r2SCAN meta-GGA predicts that In$_3$AlGa$_2$P$_3$Sb$_3$ [P31m] (P31m site ordering, fraction of unlike pairs = 33%) has a formation energy of -0.31 eV atom⁻¹.

PET-MAD-S 1.6 (machine-learned potential) gives intermetallic PdAuAl$_2$ [P4/mmm] a formation energy of -0.57 eV atom⁻¹.

DFT (PBEsol) gives intermetallic Sc$_5$Ag$_4$Sn [P4/mmm] a formation energy of -0.37 eV atom⁻¹.

r2SCAN meta-GGA gives Au$_2$HgSnS$_2$Te$_2$ [Fmm2] a formation energy of -0.10 eV atom⁻¹.

r2SCAN meta-GGA gives Mg$_3$Y$_3$PtCuAl [P-6] a formation energy of -0.55 eV atom⁻¹.

MACE-MPA-0 (machine-learned potential) predicts that Ba$_3$GeO$_5$ [P-43m] has a formation energy of -2.58 eV atom⁻¹.

HSE06 hybrid DFT predicts that Cs₂CeI₆ [P3̄m1] has a formation energy of -1.62 eV atom⁻¹.

r2SCAN meta-GGA gives intermetallic Sr$_2$Rh$_2$Fe [Immm] (remark: not the ground state; doubtful: it includes the strain energy of another functional's geometry) a formation energy of -0.15 eV atom⁻¹.

DFT-LDA predicts that Ag6TaNbS8 [P-4m2] (remark: doubtful: it includes the strain energy of another functional's geometry) has a formation energy of -0.49 eV atom⁻¹.

PET-OMat-S (machine-learned potential) predicts that W2CoNiSi2 [R-3m] has a formation energy of 0.15 eV atom⁻¹.

r2SCAN-L gives ordered Mg$_{0.4}$Hg$_{0.2}$Zn$_{0.4}$S [I-4m2] (remark: doubtful: it includes the strain energy of another functional's geometry) a formation energy of -1.04 eV atom⁻¹.

r2SCAN meta-GGA predicts that gadolinium scandate (GdScO$_3$) [P6$_3$/mmc] has a formation energy of -3.80 eV atom⁻¹.

HSE06 hybrid DFT predicts that CuAgSbO$_3$ [Pc] has a formation energy of -0.77 eV atom⁻¹.

r2SCAN+rVV10 gives intermetallic Zr$_8$Cr [I4/mmm] a formation energy of 0.19 eV atom⁻¹.

LAK gives PbSi4O9 [P-6c2] (remark: doubtful: it includes the strain energy of another functional's geometry) a formation energy of -2.81 eV atom⁻¹.

r2SCAN+D3(BJ) predicts that ordered TiCl$_{1.5}$Br$_{1.5}$ [Amm2] has a formation energy of -1.78 eV atom⁻¹.